r²SCAN molecular dynamics predicts that the Sb recoil in Sb₂Te₃ (antimony(III) telluride) (tetradymite structure, PKA bonded to 6 Te, 140-atom supercell at 0 K, r2SCAN+rVV10 lattice, recoil about 3° off a bond axis, pointing away from that neighbour, 3° from the nearest bond direction, 127° from the c axis, impact parameter 0.2 Å with the Te atom 3.2 Å ahead, single trajectory at 22.6 eV recoil energy) has a PKA displacement at t = 864.93 fs of 0.42 Å.
r²SCAN molecular dynamics predicts that the Si recoil in Si₃N₄ (silicon nitride) (β-Si₃N₄-type, 4 N neighbours, 182-atom cell, 0 K, knock-on launched along four-index [-0.54 0.06 0.49 -1], 34° off the nearest bond, miss distance 0.3 Å to the Si atom 3.0 Å ahead, single run at 97.2 eV recoil energy) has a PKA displacement at t = 412.7 fs of 1.76 Å.
r²SCAN molecular dynamics predicts that a recoiling W atom in WS2 (2H polytype, bonded to 6 S, 150-atom cell at 0 K, at r2SCAN+rVV10's lattice, kicked along [-1 0.5 0.5 0.29], 24° from pointing at a bonded neighbour, on a line that passes 1.0 Å from the S atom 2.2 Å ahead, one trajectory after a recoil of 20.6 eV) has a PKA displacement at t = 92.96 fs of 2.55 Å, a PKA displacement at t = 141.52 fs of 2.94 Å, a PKA displacement at t = 210.48 fs of 3.23 Å, a PKA displacement at t = 313.69 fs of 3.39 Å, a PKA displacement at t = 472.55 fs of 2.95 Å and a PKA displacement at t = 706.11 fs of 3.09 Å.
r²SCAN molecular dynamics gives the O recoil in SiO₂ (silica) (α-quartz lattice, CN = 2 (Si), N_atoms = 180, T = 0 K, angle of recoil to one of the atom's bond axes (toward that neighbor) ≈ 3°, to an outward bond vector = 3°, to the c axis = 71°, impact parameter b = 0.1 Å for Si at 1.6 Å along the recoil direction, E_PKA = 51.4 eV, single run) (remark: the pseudopotentials are a few % off in the closest collision) a PKA displacement at t = 313.14 fs of 3.80 Å, a PKA displacement at t = 470.82 fs of 3.72 Å and a PKA displacement at t = 702.04 fs of 3.84 Å.
r²SCAN molecular dynamics predicts that the Al recoil in AlSb (aluminum antimonide) (space group F4̄3m) (primary knock-on atom with 4 bonds to Sb, initial kinetic energy 9.95 eV, directed along [-1 1 0.2], 43° from head-on with a bonded neighbor, aimed 0.6 Å wide of the Al atom 4.3 Å ahead, one 144-atom simulation at 0 K) has a PKA displacement at t = 36.41 fs of 2.44 Å, a PKA displacement at t = 54.12 fs of 3.37 Å, a PKA displacement at t = 82.91 fs of 4.41 Å, a PKA displacement at t = 122.26 fs of 5.65 Å, a PKA displacement at t = 179.82 fs of 5.23 Å and a PKA displacement at t = 272.34 fs of 4.56 Å.
r²SCAN molecular dynamics predicts that the O recoil in HfO₂ (hafnia) (baddeleyite-type monoclinic phase with a < b < c and β = 99°, 192-atom cell, T = 0 K, one run, primary knock-on atom bonded to 3 Hf, launched with 22.6 eV at ~3° off [010] and 40° from head-on with a bonded neighbour, aimed to miss the O atom 2.5 Å ahead by 1.2 Å) has a PKA displacement at t = 27.69 fs of 3.10 Å, a PKA displacement at t = 41.2 fs of 3.40 Å, a PKA displacement at t = 63.52 fs of 3.15 Å, a PKA displacement at t = 95.12 fs of 3.72 Å, a PKA displacement at t = 138.59 fs of 4.06 Å and a PKA displacement at t = 209.28 fs of 3.72 Å.
r²SCAN molecular dynamics predicts that the Ga recoil in GaP (gallium phosphide) (space group F4̄3m) (one simulation of a primary knock-on atom with 4 bonds to phosphorus, 0 K cell of 144 atoms, launched with 18.8 eV roughly 3° off [100] and 53° from head-on toward a bonded neighbor, launch line passing 1.8 Å from the phosphorus atom 4.2 Å ahead) has a PKA displacement at t = 654.04 fs of 4.92 Å.
r²SCAN molecular dynamics predicts that the In recoil in ordered In₀.₅Ga₀.₅As (CuAu-ordered zinc blende, PKA bonded to 4 As, 144-atom supercell, 0 K, recoil along [-0.52 -0.3 1], 24° from the nearest bond direction, impact parameter 1.1 Å to the As atom 2.4 Å ahead, single trajectory at E_PKA = 17.2 eV) has a PKA displacement at t = 73.37 fs of 2.40 Å, a PKA displacement at t = 115.82 fs of 3.09 Å, a PKA displacement at t = 167.99 fs of 3.36 Å, a PKA displacement at t = 250.49 fs of 3.20 Å, a PKA displacement at t = 377.99 fs of 2.24 Å and a PKA displacement at t = 557.99 fs of 0.69 Å.
r²SCAN molecular dynamics gives the Si recoil in Si₂N₂O (disilicon dinitride oxide) (sinoite structure with axes ordered c < b < a, struck atom with 3 N and 1 O neighbours, 200-atom supercell at 0 K, kicked along [0.15 0.22 -1], 48° from pointing at a bonded neighbour, on a path that misses the N atom 3.1 Å ahead by 0.8 Å, one trajectory after a 61.6 eV recoil) a PKA displacement at t = 3.29 fs of 0.66 Å, a PKA displacement at t = 4.98 fs of 0.98 Å, a PKA displacement at t = 7.36 fs of 1.40 Å, a PKA displacement at t = 11.28 fs of 2.00 Å, a PKA displacement at t = 16.14 fs of 2.33 Å and a PKA displacement at t = 24.57 fs of 2.53 Å.
r²SCAN molecular dynamics gives the N recoil in GaN (gallium nitride) (space group P6₃mc) (wurtzite lattice, 4 Ga nearest neighbours, simulation cell of 192 atoms at 0 K, initial velocity at roughly 3° to [0001̄] and 3° to the direction towards a bonded neighbour, along a line passing 0.1 Å from the Ga atom 1.9 Å in front, a single 74 eV recoil event) (remark: the pseudopotentials are a few % off in the closest collision) a PKA displacement at t = 26.28 fs of 2.03 Å, a PKA displacement at t = 38.68 fs of 2.26 Å, a PKA displacement at t = 57.78 fs of 3.94 Å, a PKA displacement at t = 87.9 fs of 5.53 Å, a PKA displacement at t = 131.81 fs of 5.99 Å and a PKA displacement at t = 194.32 fs of 5.83 Å.
r²SCAN molecular dynamics gives the Al recoil in AlN (aluminum nitride) (space group P6₃mc) (wz structure, 4 N nearest neighbours, 192 atoms at 0 K, kick direction [-0.52 1 -0.48 0.13], angular offset 41° from a neighbour bond, impact parameter 0.4 Å relative to the Al atom 3.1 Å along the path, one simulation with 61.6 eV kinetic energy given to the PKA) a PKA displacement at t = 405.54 fs of 3.92 Å and a PKA displacement at t = 609.14 fs of 3.95 Å.
r²SCAN molecular dynamics predicts that a recoiling Ga atom in GaSb (space group F-43m) (bonded to 4 Sb, 144-atom cell at 0 K, kicked along [-1 -0.72 0.65], 11° from pointing at a bonded neighbour, on a line that passes 0.5 Å from the Sb atom 2.6 Å ahead, one trajectory after a recoil of 15.7 eV) (remark: the pseudopotentials are a few % off in the closest collision) has a PKA displacement at t = 6.44 fs of 0.42 Å, a PKA displacement at t = 8.21 fs of 0.53 Å, a PKA displacement at t = 11.93 fs of 0.75 Å, a PKA displacement at t = 19.01 fs of 1.06 Å, a PKA displacement at t = 28.6 fs of 1.15 Å and a PKA displacement at t = 40 fs of 1.11 Å.
r²SCAN molecular dynamics gives a recoiling Mo atom in MoS2 (2H polytype, bonded to 6 S, 150-atom cell at 0 K, at r2SCAN+rVV10's lattice, kicked along [-0.32 1 -0.68 -0.47], 16° from pointing at a bonded neighbour, on a line that passes 0.7 Å from the S atom 2.3 Å ahead, one trajectory after a recoil of 22.6 eV) a PKA displacement at t = 69.69 fs of 2.58 Å, a PKA displacement at t = 100.7 fs of 3.18 Å, a PKA displacement at t = 154.67 fs of 3.85 Å, a PKA displacement at t = 228.66 fs of 3.85 Å, a PKA displacement at t = 339.07 fs of 3.01 Å and a PKA displacement at t = 513.51 fs of 1.79 Å.